Computed values

When the reaction Ru(cymene)(tmm)* → Ru(cyclo[C(C(CH3)2)CHCHC(CH3)CHCH])(tmm)* + H* on Ru(0001) precovered with 3.8 NH per nm² (1.59 nm² cell, cymene: p-cymene, tmm: trimethylenemethane) is calculated with rev-vdW-DF2 (remark: this method missed its lab check on clean surfaces' barriers; any barrier to entering the layer is left out), the energy of the transition state relative to the gas-phase reactant is -0.60 eV.